Computed values

Ga3AlP4 (P-43m), C on P's site, an ordered alloy by DFT (r2SCAN) => Q_Bader(C), q = -1 -1.82 e